Calculated properties

aqueous cleavage of the Si-H bond of Si-H at a corner of a ten-atom cage cut from silicon and capped with H, as on a (111) face (a cluster model of silicon) by OH⁻, 3 extra explicit H2O, [etchant] = 1 M, associative pathway by PBE0-D3(BJ)/SMD//B3LYP-D4 (remark: this method missed its lab check; the change with temperature is unreliable) -> log10 of the Eyring rate per bond in s⁻¹ (80 °C, 1 mol/L of etchant) -2.5
the aqueous cleavage of the Si-H bond of SiH(SiH3)2-H (a cluster model of silicon) by F⁻, 3 further explicit waters, etchant at 1 mol/L, associative path by LC-ωPBE-D3(BJ)/SMD//B3LYP-D4 (remark: this method missed its lab check; the change with temperature is unreliable) -> log10 of the Eyring rate per bond in s⁻¹ (80 °C, 1 mol/L of etchant) -6.6
cleavage of the Si–O bond in the borosilicate glass model cluster SiF3-OB(OH)2 by aqueous HF, 3 extra explicit H2O, [etchant] = 1 M, associative pathway by r²SCAN-D4/SMD//B3LYP-D4 (remark: this method missed its lab check; the change with temperature is unreliable) -> log10 of the Eyring rate per bond in s⁻¹ (80 °C, 1 mol/L of etchant) 7.8
aqueous cleavage of the Ga-N bond of Ga(OH)2(H2O)-NHGa(OH)2(H2O) (a cluster model of GaN) by H2O2 (keeping its O-O bond), 1 M etchant, 3 more waters treated explicitly, bond from the metal to the incoming group forms first by LC-ωPBE-D3(BJ)/SMD//B3LYP-D4 (remark: this method missed its lab check; the change with temperature is unreliable; the metal has fewer neighbors than in many solids, so may react far more easily than its film; the metal may hold too few waters; ωB97M-V's barriers on metals are below measured ones; forms with a further bridge, which can be much lower, were left out) -> log10 of the Eyring rate per bond in s⁻¹ (80 °C, 1 mol/L of etchant) 0.3
OH⁻-induced Si–Si cleavage of Si(OH)3-SiH3 in water (cluster model for Si), 1 further explicit water, etchant at 1 mol/L, associative path by LC-ωPBE-D3(BJ)/SMD//B3LYP-D4 (remark: this method missed its lab check; the change with temperature is unreliable; with so few waters the separated reactants lie too high, so the etchant seems too reactive) -> log10 of the Eyring rate per bond in s⁻¹ (80 °C, 1 mol/L of etchant) 5.7
aqueous cleavage of the Ge-Ge bond of GeH3-GeH3 (a cluster model of germanium) by HF2⁻, 3 extra explicit H2O, [etchant] = 1 M, direct route, no adduct by ωB97M-V/C-PCM//B3LYP-D4 (remark: this method missed its lab check; the change with temperature is unreliable; rough, as its top isn't a saddle; ωB97M-V's barriers for Ge and SiGe are far above those from measured etch rates) -> log10 of the Eyring rate per bond in s⁻¹ (80 °C, 1 mol/L of etchant) -10.1
the aqueous cleavage of the Si-O bond of Si(OSiH3)(OH)2-OH (a cluster model of SiO2) by F⁻, 3 further explicit waters, etchant at 1 mol/L, associative path by DLPNO-CCSD(T)/CBS//B3LYP-D4 plus ωB97M-V/SMD solvation (remark: this method missed its lab check; the change with temperature is unreliable) -> log10 of the Eyring rate per bond in s⁻¹ (80 °C, 1 mol/L of etchant) -1.5
neutral aqueous hydrolysis of the Si–N linkage in a Si(OSiH3)2(NH2)-NHSiH3 cluster representing silicon oxynitride, 3 additional explicit water molecules, pure water, associative mechanism by r²SCAN-D4/SMD//B3LYP-D4 (remark: this method missed its lab check; the change with temperature is unreliable; ωB97M-V's Si-N barriers are far below those from measured etch rates) -> log10 of the Eyring rate per bond in s⁻¹ (80 °C, in pure water) 1.2, log10 of the Eyring rate per bond in s⁻¹ (160 °C, in pure water) 1.3
Si(OSiH3)2(OH)–OSiH3 + H2O (aqueous Si–O cleavage assisted by H2SO4, SiO2 cluster model), 1 M pre-complexed etchant, +3 explicit H2O, associative route by LC-ωPBE-D3(BJ)/SMD//B3LYP-D4 (remark: this method missed its lab check; the change with temperature is unreliable) -> log10 of the Eyring rate per bond in s⁻¹ (80 °C, 1 mol/L of preassociated etchant) 0.2, log10 of the Eyring rate per bond in s⁻¹ (160 °C, 1 mol/L of preassociated etchant) 0.6
Sc-O bond breaking by H2O2(aq), without O-O scission, in Sc2O3 modeled as a Sc(OH)2(H2O)-OSc(OH)2(H2O) cluster, 1 M etchant, 3 more waters treated explicitly, bond from the metal to the incoming group forms first by ωB97M-V/C-PCM//B3LYP-D4 (remark: this method missed its lab check; the change with temperature is unreliable; the metal has fewer neighbors than in many solids, so may react far more easily than its film; the metal may hold too few waters; ωB97M-V's barriers on metals are below measured ones; forms with a further bridge, which can be much lower, were left out) -> log10 of the Eyring rate per bond in s⁻¹ (80 °C, 1 mol/L of etchant) 5.9
the aqueous cleavage of the Si-Si bond of SiH(SiH3)2-SiH3 (a cluster model of silicon) by water (helped by HF), 3 further explicit waters, etchant at 1 mol/L, direct path with no adduct by LC-ωPBE-D3(BJ)/SMD//B3LYP-D4 (remark: this method missed its lab check; the change with temperature is unreliable) -> log10 of the Eyring rate per bond in s⁻¹ (80 °C, 1 mol/L of etchant) -12.7
Ta–O bond cleavage in TaO(OH)2-OTaO(OH)2 (a cluster model of Ta2O5) by HF in aqueous solution, 1 M etchant, 3 more waters treated explicitly, bond from the metal to the incoming group forms first by r²SCAN-D4/SMD//B3LYP-D4 (remark: this method missed its lab check; the change with temperature is unreliable; the metal has fewer neighbors than in many solids, so may react far more easily than its film; the metal may hold too few waters; ωB97M-V's barriers on metals are below measured ones; forms with a further bridge, which can be much lower, were left out) -> log10 of the Eyring rate per bond in s⁻¹ (80 °C, 1 mol/L of etchant) -0.9
aqueous-phase reaction of HF, aided by H3O⁺, with the silicon nitride model compound Si(NHSiH3)2F-NHSiH3 to break the Si–N bond, 1 M pre-complexed etchant, +3 explicit H2O, associative route by PBE0-D3(BJ)/SMD//B3LYP-D4 (remark: this method missed its lab check; the change with temperature is unreliable; ωB97M-V's Si-N barriers are far below those from measured etch rates) -> log10 of the Eyring rate per bond in s⁻¹ (80 °C, 1 mol/L of preassociated etchant) 6.2
Ga–O bond cleavage in Ga(OH)2(H2O)-OGa(OH)2(H2O) (a cluster model of Ga2O3) by HF in aqueous solution, 1 M etchant, 3 more waters treated explicitly, bond from the metal to the incoming group forms first by PBE0-D3(BJ)/SMD//B3LYP-D4 (remark: this method missed its lab check; the change with temperature is unreliable; the metal has fewer neighbors than in many solids, so may react far more easily than its film; the metal may hold too few waters; ωB97M-V's barriers on metals are below measured ones; forms with a further bridge, which can be much lower, were left out) -> log10 of the Eyring rate per bond in s⁻¹ (80 °C, 1 mol/L of etchant) 7.5
In–P bond cleavage in In(OH)2(H2O)-PH2 (a cluster model of InP) by H2SO4 in aqueous solution, 3 more waters included explicitly, 1 mol dm⁻³ etchant with its components already associated, metal first takes up the new ligand by ωB97M-V/C-PCM//B3LYP-D4 (remark: this method missed its lab check; the change with temperature is unreliable; the metal has fewer neighbors than in many solids, so may react far more easily than its film; the metal may hold too few waters; ωB97M-V's barriers on metals are below measured ones) -> log10 of the Eyring rate per bond in s⁻¹ (80 °C, 1 mol/L of preassociated etchant) 1.4, log10 of the Eyring rate per bond in s⁻¹ (160 °C, 1 mol/L of preassociated etchant) 3.8
Si–O bond cleavage in SiF3-OPO(OH)2 (a cluster model of phosphosilicate glass) by OH⁻ in aqueous solution, 3 extra explicit H2O, [etchant] = 1 M, associative pathway by ωB97M-V/C-PCM//B3LYP-D4 (remark: this method missed its lab check; the change with temperature is unreliable) -> log10 of the Eyring rate per bond in s⁻¹ (80 °C, 1 mol/L of etchant) 8.7
HF2⁻-induced Al–O cleavage of the anionic aluminum silicate cluster model [Al(OH)3-OSi(OH)3]⁻ in water, 1 M etchant, 3 more waters treated explicitly, bond from the metal to the incoming group forms first by LC-ωPBE-D3(BJ)/SMD//B3LYP-D4 (remark: this method missed its lab check; the change with temperature is unreliable; continuum solvation is poor at so high a charge; the metal has fewer neighbors than in many solids, so may react far more easily than its film; the metal may hold too few waters; ωB97M-V's barriers on metals are below measured ones; forms with a further bridge, which can be much lower, were left out) -> log10 of the Eyring rate per bond in s⁻¹ (80 °C, 1 mol/L of etchant) 5.1
reaction in which HO2⁻ in water oxidizes the silicon–silicon bond of the Si model cluster SiH2(OH)-SiH2OH, stepwise oxidation mechanism, 3 additional explicit waters, etchant concentration 1 mol/L by LC-ωPBE-D3(BJ)/SMD//B3LYP-D4 (remark: this method missed its lab check; the change with temperature is unreliable) -> log10 of the Eyring rate per bond in s⁻¹ (80 °C, 1 mol/L of etchant) 4.2
Si-O bond breaking by HF2⁻ (aqueous, SiO_xN_y cluster model Si(NHSiH3)2(OH)-OSiH3), 3 extra explicit H2O, [etchant] = 1 M, associative pathway by r²SCAN-D4/SMD//B3LYP-D4 (remark: this method missed its lab check; the change with temperature is unreliable) -> log10 of the Eyring rate per bond in s⁻¹ (80 °C, 1 mol/L of etchant) 5.2
the aqueous cleavage of the Zn-O bond of Zn(OH)(H2O)2-OZn(OH)(H2O)2 (a cluster model of an oxide of In, Ga, Zn or Sn, such as IGZO or ITO) by H3PO4, 3 further explicit waters, etchant at 1 mol/L, a path on which the metal first binds the new group by PBE0-D3(BJ)/SMD//B3LYP-D4 (remark: this method missed its lab check; the change with temperature is unreliable; the metal has fewer neighbors than in many solids, so may react far more easily than its film; the metal may hold too few waters; ωB97M-V's barriers on metals are below measured ones; forms with a further bridge, which can be much lower, were left out) -> log10 of the Eyring rate per bond in s⁻¹ (80 °C, 1 mol/L of etchant) 9.6, log10 of the Eyring rate per bond in s⁻¹ (160 °C, 1 mol/L of etchant) 10.2
H3PO4-facilitated splitting of the Si–N linkage of SiH(OH)2-NHSiH3 (a molecular model of silicon nitride) by water in aqueous media, 3 extra explicit H2O, [etchant] = 1 M, associative pathway by ωB97M-V/C-PCM//B3LYP-D4 (remark: this method missed its lab check; the change with temperature is unreliable; ωB97M-V's Si-N barriers are far below those from measured etch rates) -> log10 of the Eyring rate per bond in s⁻¹ (80 °C, 1 mol/L of etchant) 4.3, log10 of the Eyring rate per bond in s⁻¹ (160 °C, 1 mol/L of etchant) 3.9
aqueous oxidation of the Si-Si bond of SiH2-SiH2 in the ring SiH2(SiH2)4 (a cluster model of amorphous silicon) by HO2⁻, stepwise oxidation mechanism, 3 additional explicit waters, etchant concentration 1 mol/L by LC-ωPBE-D3(BJ)/SMD//B3LYP-D4 (remark: this method missed its lab check; the change with temperature is unreliable) -> log10 of the Eyring rate per bond in s⁻¹ (80 °C, 1 mol/L of etchant) -0.3
aqueous cleavage of the Hf-O bond of Hf(OH)3-OY(OH)2(H2O) (a cluster model of doped or mixed HfO2) by HF with H3O⁺, 3 more waters included explicitly, 1 mol dm⁻³ etchant with its components already associated, metal first takes up the new ligand by LC-ωPBE-D3(BJ)/SMD//B3LYP-D4 (remark: this method missed its lab check; the change with temperature is unreliable; the metal has fewer neighbors than in many solids, so may react far more easily than its film; the metal may hold too few waters; ωB97M-V's barriers on metals are below measured ones; forms with a further bridge, which can be much lower, were left out) -> log10 of the Eyring rate per bond in s⁻¹ (80 °C, 1 mol/L of preassociated etchant) 6.3
Ge–O bond cleavage in Ge(OH)3-OGe(OH)3 (a cluster model of GeO2) by OH⁻ in aqueous solution, 3 extra explicit H2O, [etchant] = 1 M, associative pathway by PBE0-D3(BJ)/SMD//B3LYP-D4 (remark: this method missed its lab check; the change with temperature is unreliable) -> log10 of the Eyring rate per bond in s⁻¹ (80 °C, 1 mol/L of etchant) 7.2
ethylenediamine-assisted hydrolysis of the Si–N bond in the silicon nitride cluster model Si(NH2)3-NHSiH3 in aqueous solution, 3 extra explicit H2O, [etchant] = 1 M, associative pathway by LC-ωPBE-D3(BJ)/SMD//B3LYP-D4 (remark: this method missed its lab check; the change with temperature is unreliable; probably overstates the barrier, as another protonated group would leave first; ωB97M-V's Si-N barriers are far below those from measured etch rates) -> log10 of the Eyring rate per bond in s⁻¹ (80 °C, 1 mol/L of etchant) 1.5
aqueous cleavage of the Si-O bond of Si(OH)3-OAl(OH)3⁻ (a cluster model of a silicate of Al) by water, 3 additional explicit water molecules, pure water, associative mechanism by ωB97M-V/C-PCM//B3LYP-D4 (remark: this method missed its lab check; the change with temperature is unreliable; the metal has fewer neighbors than in many solids, so may react far more easily than its film; the metal may hold too few waters; forms with a further bridge, which can be much lower, were left out) -> log10 of the Eyring rate per bond in s⁻¹ (80 °C, in pure water) -4.8, log10 of the Eyring rate per bond in s⁻¹ (160 °C, in pure water) -3.5
Si-F cleavage reaction between the OH⁻ anion and halogen-etched silicon in aqueous media (cluster model: SiH2(SiH3)-F), 3 extra explicit H2O, [etchant] = 1 M, associative pathway by DLPNO-CCSD(T)/CBS//B3LYP-D4 plus ωB97M-V/SMD solvation (remark: this method missed its lab check; the change with temperature is unreliable; rough, as its top isn't a saddle) -> log10 of the Eyring rate per bond in s⁻¹ (80 °C, 1 mol/L of etchant) 6.3
the aqueous cleavage of the Si-Si bond of SiH2(OH)-SiH2OH (a cluster model of silicon) by HF2⁻, 3 further explicit waters, etchant at 1 mol/L, associative path by r²SCAN-D4/SMD//B3LYP-D4 (remark: this method missed its lab check; the change with temperature is unreliable) -> log10 of the Eyring rate per bond in s⁻¹ (80 °C, 1 mol/L of etchant) 2.0
aqueous cleavage of the Si-O bond of Si(OH)2-O in the ring Si(OH)2O(Si(OH)2O) (a cluster model of strained SiO2) by F⁻, 3 extra explicit H2O, [etchant] = 1 M, associative pathway by LC-ωPBE-D3(BJ)/SMD//B3LYP-D4 (remark: this method missed its lab check; the change with temperature is unreliable) -> log10 of the Eyring rate per bond in s⁻¹ (80 °C, 1 mol/L of etchant) 7.0
aqueous-phase scission of the boron–nitrogen bond in B(OH)2-NHSiH3 (a molecular model for SiBN) by the F⁻ ion, 3 extra explicit H2O, [etchant] = 1 M, associative pathway by LC-ωPBE-D3(BJ)/SMD//B3LYP-D4 (remark: this method missed its lab check; the change with temperature is unreliable) -> log10 of the Eyring rate per bond in s⁻¹ (80 °C, 1 mol/L of etchant) 0.5
Si-H bond oxidation by H2O2 in water (SiGe cluster model Si(GeH3)2(SiH3)-H), stepwise oxidation mechanism, 3 additional explicit waters, etchant concentration 1 mol/L by ωB97M-V/C-PCM//B3LYP-D4 (remark: this method missed its lab check; the change with temperature is unreliable) -> log10 of the Eyring rate per bond in s⁻¹ (80 °C, 1 mol/L of etchant) -10.1
the aqueous cleavage of the Si-O bond of Si(NHSiH3)(OSiH3)(OH)-OSiH3 (a cluster model of silicon oxynitride) by HF2⁻, 3 further explicit waters, etchant at 1 mol/L, associative path by ωB97M-V/C-PCM//B3LYP-D4 (remark: this method missed its lab check; the change with temperature is unreliable) -> log10 of the Eyring rate per bond in s⁻¹ (80 °C, 1 mol/L of etchant) 3.8